Calculated properties

Nb$_2$TaVC$_2$ (space group Cm) / r2SCAN+SOC / ΔE$_f$: -0.60 eV atom⁻¹
Al$_3$PSb$_2$ (space group P3m1) / LAK / ΔE$_f$: -0.31 eV atom⁻¹
Nb$_4$Cu$_3$ (space group P6/mmm) / HSE / ΔE$_f$: 0.08 eV atom⁻¹
CuInPbTe$_3$Se (space group P1) / optB88-vdW (remark: doubtful: it includes the strain energy of another functional's geometry) / ΔE$_f$: -0.16 eV atom⁻¹
CaMgLuWO$_6$ (space group Cm) / GGA-PBEsol / ΔE$_f$: -2.74 eV atom⁻¹
PbZn$_4$SSe$_4$ (space group R3m) / GGA-PBEsol / ΔE$_f$: -0.58 eV atom⁻¹
1T-MnSe2 (space group P-3m1) / r2SCAN+rVV10 / ΔE$_f$: -0.70 eV atom⁻¹ [experiment: MnSe2 (Pa-3): formation enthalpy = -40 kcal/mol, or -0.578 eV/atom]
Ca$_2$CuNiIn$_4$ (space group Amm2) / DFT-LDA (remark: doubtful: it includes the strain energy of another functional's geometry) / ΔE$_f$: -0.38 eV atom⁻¹
La3Y2LuSb3P3 (space group Cm) / MACE-MPA-0 (machine-learned potential) / ΔE$_f$: -1.36 eV atom⁻¹
MnFe$_2$Si$_3$ (space group Cmmm) / MS1 (remark: doubtful: it includes the strain energy of another functional's geometry) / ΔE$_f$: -0.19 eV atom⁻¹
TaCuAl (space group P4/nmm) / PET-OMat-S (machine-learned potential) / ΔE$_f$: -0.07 eV atom⁻¹
ordered Ba$_{0.5}$Sr$_{0.5}$O$_2$ (space group Pmmn), 2:2 superlattice / mBEEF / ΔE$_f$: -2.15 eV atom⁻¹